Calculated properties

When a thermal MoO$_2$Cl$_2$–N$_2$H$_4$ ALD cycle for Mo$_2$N on the Mo/N-terminated (001) face of β-Mo$_2$N (doses: 10 Pa for 2 s then 100 Pa for 10 s, with 5 s purges) is calculated with a mean-field microkinetic model on rev-vdW-DF2 (worse than guessing on published processes) (remark: this model missed its lab check; the model lacks some of a nitride's states, so a lack of growth may be false; saturation is unsure, as dense layers rebuild the surface; by-products leave only because the model's crowding weakens their binding; self-limited growth, off the film's composition), the net Mo GPC at 400 °C is 0.24 atoms/nm² and the net N GPC at 400 °C is 0.24 atoms/nm².
When Mo$_5$Si$_3$-on-Mo$_5$Si$_3$(110) thermal ALD (Si termination, Mo(N(CH$_3$)$_2$)4 first, SiH$_4$ second) (doses: 10 Pa for 2 s then 100 Pa for 10 s, with 5 s purges) is calculated with a mean-field microkinetic model on optB88-vdW//rev-vdW-DF2 (worse than guessing on published processes) (remark: this model missed its lab check; growth from the precursor alone may be false; the model has no sink for the precursor's carbon, so any that stays limits growth; saturation is unsure, as dense layers rebuild the surface; unlimited, CVD-like growth from an endless supply of gas, off the film's composition, with solid SiC favoured), the net Mo GPC at 200 °C is 0.33 atoms/nm² and the net Si GPC at 200 °C is 0.66 atoms/nm².
When thermal ALD of MoSi2 on Mo/Si-terminated tetragonal MoSi2(110) from Mo(N(CH3)2)4, then Si3H8 (doses: 10 Pa for 2 s then 100 Pa for 10 s, with 5 s purges) is calculated with a mean-field microkinetic model on r2SCAN+rVV10//rev-vdW-DF2 (worse than guessing on published processes) (remark: this model missed its lab check; growth from the precursor alone may be false; the model has no sink for the precursor's carbon, so any that stays limits growth; saturation is unsure, as dense layers rebuild the surface; no growth of MoSi2, with solid SiC favoured; that may be false, as this functional puts deposition too far uphill), the net Mo GPC at 100 °C is 0.00 atoms/nm², the net Si GPC at 100 °C is 0.00 atoms/nm², the net Mo GPC at 200 °C is 0.012 atoms/nm² and the net Si GPC at 200 °C is 0.024 atoms/nm².
We ran a mean-field microkinetic model on rev-vdW-DF2 (worse than guessing on published processes) on two-step molybdenum thermal ALD on a Mo(111) substrate with a MoO$_2$(acac)2–SiH$_4$ pulse sequence (doses: 10 Pa for 2 s then 100 Pa for 10 s, with 5 s purges, acac: acetylacetonate) (remark: this model missed its lab check; the precursor already loosens a ligand as it lands; the model has no sink for the precursor's carbon, so any that stays limits growth; no growth of Mo, with solid SiO2 favoured; that may be false, as this functional puts deposition too far uphill) and found that its net Mo GPC at 100 °C is 0.00 atoms/nm² and its net Mo GPC at 200 °C is 0.00 atoms/nm².